DFT results

Formula	Space group	Theory	Density [g cm⁻³]	Average distance from each atom to its closest neighbor [angstrom]	a [angstrom]	Cell length b [angstrom]	c-axis length [angstrom]	Average distance from Se to its 4 nearest neighbors [angstrom]
Cd2Hg4Se3S3	#1	r2SCAN	6.816	2.583	7.401	7.402	7.409	2.665